1. CaAl2Te4, (100)-oriented film, about 12 Å thick (on the ordered crystal's own axes), with S for the outermost Te: HSE12 calculated energy band gap 2.96 eV
2. Mg2Rh2Si (1 0 0) surface (P4/mbm), 6.1 Å film: HSE06 calculated energy band gap 0.00 eV
3. AuCu5 (Cmmm): r²SCAN+D3(BJ)+SOC calculated energy band gap 0.00 eV
4. V2CrS6 (C2/m), sheet, 2 layers: r2SCAN calculated energy band gap 0.00 eV
5. V6Ga2C, (101)-oriented film, about 9 Å thick (on the ordered crystal's own axes), with W for the outermost V: HSE06 calculated energy band gap 0.00 eV
6. Zr8Au (1 0 0) surface (I4/mmm), 19.1 Å film: HISS calculated energy band gap 0.00 eV
7. SrRuRhP2 (I-4m2): HSE06 calculated energy band gap 0.00 eV
8. monoclinic AlNbO4: HSE06@PBE calculated energy band gap 5.57 eV
9. Ti2NbVO8 (Imm2), (010) surface, 9.8 Å film: LDA calculated energy band gap 0.00 eV
10. IrPtGe2 (0 1 0) surface (P2_1/m), 5.5 Å film: HSE06 calculated energy band gap 0.00 eV
11. HfCoSi (0 1 0) surface (Pnma), 7.6 Å film: vdW-DF-C09 calculated energy band gap 0.00 eV
12. SrCaAu2Ga2 (P-3m1): vdW-DF3-opt2 calculated energy band gap 0.00 eV
13. AuInTe2 (Pccm), two-dimensional (2D) nanosheet, 4 layers: TASK calculated energy band gap 1.56 eV
14. GeSSe (Pccm): MN15-L calculated energy band gap 1.66 eV
15. MoAl (1 0 0) surface (P4/nmm), 8.0 Å film: HSE06 calculated energy band gap 0.00 eV
16. Rb2AuCuTe2, (100)-oriented film, about 8 Å thick (on the ordered crystal's own axes): HISS calculated energy band gap 2.41 eV
17. Ag2Al2SSe3 (1 0 0) surface (C2), 10.8 Å film: GW (G0W0@r²SCAN) calculated energy band gap 3.57 eV
18. Ti2SnS2SeTe3 (P1): HSE06+D3(BJ) calculated energy band gap 0.00 eV
19. CaGeO3 perovskite (Pnma), (001) surface, 5.3 Å film: vdW-DF calculated energy band gap 2.51 eV
20. Mg2Zn3Al2, (010)-oriented film, about 10 Å thick (on the ordered crystal's own axes), with Hg for the outermost Mg: HSE06 calculated energy band gap 0.00 eV
21. CaCu4Zn2 (I4/mmm), (101) surface, 11.7 Å film: HSE06 calculated energy band gap 0.00 eV
22. Ta4Pd (0 0 1) surface (Fmmm), 11.1 Å film: HISS calculated energy band gap 0.00 eV
23. Ti5MoZn4 (P4/mmm): HSE06 calculated energy band gap 0.00 eV
24. Cd3ZnS3Te (0 1 0) surface (Cm), 8.3 Å film: HSE06 calculated energy band gap 2.69 eV